{"compound": "MnAu6Ag2", "space_group": "C2/m", "system": "+2.4% biaxial strain in the (100) plane", "method": "DFT-LDA", "net magnetic moment μ [μB/atom]": 0.47}
{"compound": "Co4Ga3Sn", "space_group": "No. 123", "system": "+1.5% [100] uniaxial strain", "method": "MS2", "density of states N(E) averaged over approximately E_F ± 0.2 eV [states/eV per atom]": 0.549}
{"compound": "MnHfSb2", "space_group": "No. 164", "method": "r2SCAN meta-GGA", "C12 [GPa]": 43.46, "C13 [GPa]": 49.02, "C33 [GPa]": 111.7, "C44 [GPa]": 67.60, "largest atomic spin magnetic moment [μB]": 4.151, "Poisson's ratio (Voigt–Reuss–Hill average)": 0.242}
{"compound": "In3GaAl2As5P", "space_group": "No. 8", "method": "LAK", "formation energy [eV/atom]": -0.50}
{"compound": "Co4AgRu5", "space_group": "No. 123", "system": "-2% [100] uniaxial strain", "method": "SevenNet-0 (machine-learned potential)", "mean atomic volume [Å³ per atom]": 12.9}
{"compound": "ScBi2SeS3Cl", "space_group": "No. 8", "system": "(001)-plane biaxial strain: +1.5%", "method": "HSE06 hybrid DFT", "calculated band gap [eV]": 2.53}
{"compound": "HfZrTiO6", "space_group": "P3m1", "method": "DFT (PBEsol)", "orientationally averaged effective hole mass (harmonic average) [m₀]": 0.704}
{"compound": "PdNiSn4", "space_group": "No. 123", "system": "+0.75% [001] uniaxial strain", "method": "SevenNet-l3i5 (machine-learned potential)", "strain energy per atom [meV per atom]": 0.245, "σ_uniaxial (tensile > 0) [GPa]": 0.471}
{"compound": "InSnTe", "space_group": "No. 166", "method": "rev-vdW-DF2", "mean atomic volume [Å³ per atom]": 36.8}
{"compound": "Fe7Pd9", "space_group": "No. 139", "system": "(110)-plane biaxial strain: +0.5%", "method": "SevenNet-l3i5 (machine-learned potential)", "remark": "not the ground state; doubtful: it relaxed to a cell whose proportions differ from the given one's by over 8%", "strain energy per atom [meV per atom]": 0.688, "avg. in-plane stress (+ = tension) [GPa]": 1.566}
{"compound": "K2TiN2", "space_group": "No. 164", "system": "(0001)-plane biaxial strain: +1.2%", "method": "DFT (PBEsol)", "density of states N(E) averaged over approximately E_F ± 0.2 eV [states/eV per atom]": 0.458, "strain energy per atom [meV per atom]": 2.808, "avg. in-plane stress (+ = tension) [GPa]": 2.086}
{"compound": "ordered Ti4Mo0.5W0.5Rh3", "space_group": "No. 139", "method": "vdW-DF3-opt1", "density of states N(E) averaged over approximately E_F ± 0.4 eV [states/eV per atom]": 0.934}